Calculated properties

[r2SCAN shifted to the HSE06 gap] monoclinic Cd(BF₄)F (C2/c): direct-transition absorption onset at α = 1 × 10⁴ cm⁻¹ = 7.62 eV, calculated onset energy in excess of the band gap E_g = 0.95 eV, direct-transition absorption onset at α = 10 × 10⁴ cm⁻¹ = 8.57 eV, α_dir(589 nm) = 0.00 per μm, ideal PCE at 0.5 μm absorber thickness (direct transitions only) = 0.0 %
[hybrid DFT (HSE06)] tetragonal Ag₂BeSnSe₄ (silver beryllium tin selenide) (I-4): calculated energy gap = 1.43 eV
[r2SCAN+rVV10] monoclinic ordered Hg₀.₅Zn₀.₅Te (Cm): m_h* along b = 0.18 m0, hole eff. mass (23° from ab-plane normal) = 0.54 m0, hole mass 3° off [10−1] = 1.4 m0
[r2SCAN+U] tetragonal Sr₂CuO₂(CO₃) (I4/m): largest sphere-integrated spin magnetic moment = 0.58 μB, splitting between spin-up and spin-down bands averaged over the top 1 eV of filled states = 0.013 eV, average spin splitting in the lowest 1 eV of unoccupied states = 0.017 eV, min E(other magnetic orders) − min E(altermagnetic orders) = -0.1 meV per magnetic atom
[hybrid DFT (HSE06)] SnSb3Se6 (P21/m): calculated band gap with SOC = 0.00 eV
[DFT (r2SCAN)] trigonal Y-Mg-Al compound YMgAl₄ (P-3m1): interband contribution to ε_2 at 3 eV = 19, interband contribution to ε_2 at 5 eV = 4.1
[DFT (r2SCAN)] monoclinic TcPO₅ (C2/c): average electron effective mass = 3.90 m0
[r2SCAN+rVV10] Cs2ZnPdCl6 (I4/mmm): mean atomic volume = 26.9 Å3/atom
[r2SCAN+rVV10 shifted to the HSE06 gap] LaSb3Te6 (P21/m): n_b(589 nm) = 4.89, refractive index n for 589 nm light polarised nearly normal to the b–c plane = 4.88, refractive index at 589 nm at 8° to the c axis = 5.21
[r2SCAN+rVV10] tetragonal hafnium silicon telluride (P4/nmm): reflectivity at 450 nm = 41 %, reflectivity at 550 nm = 35 %, reflectivity at 633 nm = 36 %, reflectivity at 650 nm = 36 %
[r2SCAN+rVV10] triclinic C₆H₉ClCuN₂O₄ (P-1): shear modulus of elasticity = 11.1 GPa, Young's modulus (Y) = 28.5 GPa, Poisson's ratio σ = 0.29, mass density = 2.11 g/cc, bulk modulus −V(∂P/∂V) = 19.0 GPa, A_U = 6.8
[r2SCAN shifted to the HSE06 gap] triclinic Ag₃(AsF₆)F₆ (P-1): refractive index at 589 nm at 3° to the c axis = 1.30, refractive index n at 25° from [100] (λ = 589 nm) = 2.13, refractive index at 589 nm in a direction 28° from the b axis = 2.21